GW (G₀W₀@r²SCAN) predicts that PbBi<sub>2</sub>S<sub>4</sub> (#166) has a computed energy gap of 1.21 eV.
hybrid DFT (HSE06) predicts that YCu<sub>2</sub>Sn<sub>2</sub> (#129) (+2% biaxial strain in the (001) plane, other dimensions held) has a computed energy gap of 0.00 eV.
DFT (PBEsol) predicts that BaSrCdP<sub>2</sub> (#36) has a computed minimum direct band gap of 0.876 eV.
DFT (r2SCAN) predicts that Hg<sub>3</sub>S<sub>2</sub>Se (#115) (P-4m2 order with 22% unlike pairs) has an a-axis lattice constant of 4.263 Å, a c lattice constant of 18.04 Å, a D<sub>calc</sub> of 7.548 g/cc and a mean nearest-neighbour distance of 2.601 Å.
WC predicts that MgCo2 (Fd-3m) (spins parallel) has an electronic density of states near the Fermi level (within about 0.2 eV) of 1.185 states/eV per atom, a near-E<sub>F</sub> spin polarization of -66.15 % and a largest single-site spin moment (m<sub>max</sub>) of 1.476 μ_B.
r²SCAN+rVV10 predicts that ordered Hf<sub>0.6</sub>Ti<sub>0.4</sub>Se<sub>1.8</sub>Te<sub>0.2</sub> (#156) (at 1.5 GPa) has a cell volume per atom of 23.6 Å³ per atom.
MS2 gives InMnGaCl<sub>6</sub> (#149) a harmonic mean of the directional hole effective masses of 0.943 m_0 and a largest single-site spin moment (m<sub>max</sub>) of 4.391 μ_B.
DFT (r2SCAN) predicts that KAgC<sub>2</sub>N<sub>2</sub> (#166) has a formation energy per atom of -0.09 eV per atom. Experiment gives KAgC2N2 (P-31c) a formation enthalpy of -16.3 kJ/mol (298.15 K).
DFT (PBEsol) gives NbSn<sub>2</sub> (#70) a bulk modulus B<sub>0</sub> of 109 GPa.
hybrid DFT (HSE06) predicts that KLiTlP (#160) (remark: doubtful) has an electron effective mass m* of 0.34 m_0.
DFT (r2SCAN) gives Li2CaMgCl6 (R3) an arithmetic mean of the Voigt and Reuss shear moduli of 17.08 GPa, a VRH Young's modulus of 43.96 GPa, a C<sub>11</sub> of 56.25 GPa, a C<sub>12</sub> of 23.20 GPa and a C<sub>13</sub> of 22.96 GPa.
DFT (r2SCAN) gives Ti<sub>6</sub>C<sub>2</sub>O (#136) an electronic density of states near the Fermi level (within about 0.4 eV) of 0.527 states/eV per atom.
LAK predicts that K2BaMnV2O8 (P-3m1) has a magnetic moment per atom of 0.36 μB per atom.
hybrid DFT (HSE06) predicts that aluminium selenide (#33) (at 6 GPa) has a computed energy gap of 1.68 eV. Measurements on Al2Se3 (wurtzite, P63mc) at ambient pressure find a band gap of 3.1 eV (298 K).
DFT (PBEsol) gives Ag3Cu3P2S8 (P1) a formation energy per atom of -0.26 eV per atom.
hybrid DFT (HSE06) predicts that SmSb₂O₄Cl (P4/mmm, tetragonal) has an electronic density of states near the Fermi level (within about 0.2 eV) of 0.278 states/eV per atom, a near-E<sub>F</sub> spin polarization of 99.99 % and a largest single-site spin moment (m<sub>max</sub>) of 4.968 μ_B.